* clean Cu(111), surface Cu atom (bonded to 9 Cu, and to Al of the adsorbate; level with the adsorbate-free surface's top heavy atom; one of 2 alike) beside the adsorbed product of the step AlCl3 → AlCl2* + Cl*, surface concentration Γ = 1.14 nm⁻²: r2SCAN+rVV10 (remark: the product may have lower forms) smallest bonded Cu–Cu distance 2.46 Å, largest bonded Cu–Cu distance 2.57 Å, distance from surface Cu to the bonded Al atom of the adsorbate 2.42 Å